Simulation summary

compound; space group; case; theory; remark; result
Ca3TeS2; No. 164; -; r2SCAN + spin-orbit coupling; -; intrinsic carrier density at 900 K 2.2e+16 per cm³
Nd2O2S; No. 164; -; r2SCAN meta-GGA; -; "average self-force constant of Nd 205 N/m; average self-force constant of O 149 N/m; average self-force constant of S 104 N/m"
ordered AgTe0.5SeS0.5; No. 9; -; r2SCAN and r2SCAN+rVV10; signs depend on the cell's orientation; "ionic contribution to the Pockels coefficient r33 -14.9 pm/V; ionic contribution to the Pockels coefficient r31 5.41 pm/V; ionic contribution to the Pockels coefficient r23 -8.42 pm/V; ionic contribution to the Pockels coefficient r13 -7.81 pm/V; ionic contribution to the Pockels coefficient r53 1.43 pm/V; ionic contribution to the Pockels coefficient r42 -6.15 pm/V"
La2Ti2O5S2; No. 139; -; r2SCAN meta-GGA; has imaginary modes; "optical dielectric constant 6.22; refractive index n 2.49; Δn 0.019; sub-bandgap reflectance 0.183; electronic polarizability α_e 27.0 Å³ per formula unit; highest infrared-active longitudinal optical mode frequency 1025 cm^-1"
HgCdS2; P-4m2; -; r2SCAN+rVV10; -; average volume per atom 25.3 Å3/atom
Ca2MgSbN; No. 123; electrons in the conduction band; r2SCAN + spin-orbit coupling; The undoped crystal's own electrons and holes change the coefficient by 10 μV/K or more up to 10¹⁹ per cm³ at 300 K, up to 10¹⁹ at 600 K and up to 10²⁰ at 900 K, and the second set's often at heavier doping and lower temperature too. Those values, of which some even have their sign reversed, hang on the gap, and on giving electrons and holes the same relaxation time. r2SCAN usually makes a gap too narrow. HSE06 gives these bands a gap of 0.05 eV; "maximum PF/τ at 300 K 3.3 ×10¹⁰ W/(m K² s); maximum PF/τ at 600 K 7.4 ×10¹⁰ W/(m K² s); maximum PF/τ at 900 K 16 ×10¹⁰ W/(m K² s)"
BaCu2SiSeS3; No. 1; -; r2SCAN meta-GGA; -; "piezoelectric stress coefficient e_33 maximized over crystal orientation 0.53 C/m²; largest longitudinal piezoelectric charge coefficient 15.6 pC/N; largest shear piezoelectric modulus d 38.7 pC/N; magnitude of d_h 4.1 pC/N; maximum longitudinal piezoelectric voltage coefficient 164 mV m/N; maximum thickness-mode electromechanical coupling coefficient k_t² 4.2 %"
CsLaS2; No. 166; -; r2SCAN and r2SCAN+rVV10; -; highest infrared-active longitudinal optical mode frequency 279 cm^-1
BaAu2GeSe4; I222; -; r2SCAN+rVV10; -; formation enthalpy -0.77 eV per atom
Ca2Ni3O8; No. 12; at T = 600 K; r2SCAN+U; -; "cubic force at classical thermal amplitudes (% of harmonic) 19; percentage share of four-phonon interactions in the scattering of heat-conducting phonons 6; off-diagonal contribution to lattice thermal conductivity in percent 5"
SrCa2Sb2; No. 164; at T = 600 K; r2SCAN+rVV10; -; "cubic force at classical thermal amplitudes (% of harmonic) 27; percentage share of four-phonon interactions in the scattering of heat-conducting phonons 14; off-diagonal contribution to lattice thermal conductivity in percent 6"
Rb2MnTe2; No. 72; at T = 300 K; r2SCAN+rVV10; -; "frequency below which phonons contribute 50% of κ_L in 100 nm grains 29 cm^-1; frequency below which phonons contribute 90% of κ_L in 100 nm grains 74 cm^-1"
InP5; No. 26; -; r2SCAN + spin-orbit coupling; The undoped crystal's own electrons and holes change the coefficient by 10 μV/K or more up to 10¹⁸ per cm³ at 600 K and up to 10¹⁹ at 900 K, and the second set's often at heavier doping and lower temperature too. Those values hang on the gap, and on giving electrons and holes the same relaxation time. r2SCAN usually makes a gap too narrow. HSE06 gives these bands a gap of 0.90 eV; "Seebeck coefficient at zero doping and 300 K with 1/τ(E) ∝ DOS(E) -687 μV/K; Seebeck coefficient at zero doping and 600 K with 1/τ(E) ∝ DOS(E) -269 μV/K; Seebeck coefficient at zero doping and 900 K with 1/τ(E) ∝ DOS(E) -126 μV/K"
TiGeO4; I-4m2; at 600 K; r2SCAN meta-GGA; -; "κ_L along a in a single 100 nm grain 8.1 W/m-K; single-grain lattice thermal conductivity κ_l (b axis, 100 nm grain) 8.1 W/m-K; lattice contribution to the thermal conductivity along c within one grain of size 100 nm 4.8 W/m-K"
CuCdAlTe3; No. 8; -; r2SCAN+rVV10; -; "average self-force constant of Cu 66 N/m; average self-force constant of Cd 80 N/m; average self-force constant of Al 130 N/m; average self-force constant of Te 124 N/m"
AuAlS2; No. 166; at T = 600 K; r2SCAN meta-GGA; -; "κ_L along a in a single 100 nm grain 4.9 W/m-K; single-grain lattice thermal conductivity κ_l (b axis, 100 nm grain) 4.9 W/m-K; lattice contribution to the thermal conductivity along c within one grain of size 100 nm 5.3 W/m-K"
BaMgSiS4; No. 11; electrons in the conduction band; HSE06 + spin-orbit coupling; -; "maximum PF/τ at 300 K 14 ×10¹⁰ W/(m K² s); maximum PF/τ at 600 K 28 ×10¹⁰ W/(m K² s); maximum PF/τ at 900 K 39 ×10¹⁰ W/(m K² s)"
La2SiO4(CO3); No. 2; -; r2SCAN meta-GGA; -; "pressure coefficient dω/dp of the highest optical phonon 6.6 cm-1/GPa; γ_i of the highest-frequency mode 0.50; minimum phonon Gruneisen parameter with a low-frequency cutoff of 50 cm-1 -1.1; K 110 GPa"
MnTiGeO6; No. 102; at T = 600 K; r2SCAN+U; -; "cubic force at classical thermal amplitudes (% of harmonic) 18; percentage share of four-phonon interactions in the scattering of heat-conducting phonons 7; off-diagonal contribution to lattice thermal conductivity in percent 13"
Bi2(CO3)3; No. 199; electrons in the conduction band; r2SCAN + spin-orbit coupling; -; "Seebeck coefficient at 300 K and a carrier concentration of 1e+18 cm⁻³ -644 μV/K; Seebeck coefficient at 300 K and a carrier concentration of 1e+19 cm⁻³ -446 μV/K; Seebeck coefficient at 300 K and a carrier concentration of 1e+20 cm⁻³ -250 μV/K; Seebeck coefficient at 300 K and a carrier concentration of 1e+21 cm⁻³ -76 μV/K"
Cs4Sb2O5; No. 8; electrons in the conduction band; r2SCAN + spin-orbit coupling; -; "maximum PF/τ at 300 K 12 ×10¹⁰ W/(m K² s); maximum PF/τ at 600 K 29 ×10¹⁰ W/(m K² s); maximum PF/τ at 900 K 37 ×10¹⁰ W/(m K² s)"
Hf2FePtBi2; No. 122; at T = 600 K; r2SCAN meta-GGA; -; "phonon frequency below which 50% of the heat is carried 47 cm^-1; phonon frequency below which 90% of the heat is carried 107 cm^-1"
FeIrBr6; P-31c; at 600 K; r2SCAN+U+rVV10; -; "phonon frequency below which 50% of the heat is carried 35 cm^-1; phonon frequency below which 90% of the heat is carried 70 cm^-1"
ZnIn4P4S; R3m; -; r2SCAN+rVV10; -; gravimetric heat capacity at constant volume (298 K) 0.331 kJ/(kg K)